At the r2SCAN level, Cr_Ga in β-Ga₂O₃ (Ga_oct site, q = +1, 2 unpaired electrons) shows a Cr displacement from the ideal lattice site of 0.03 Å.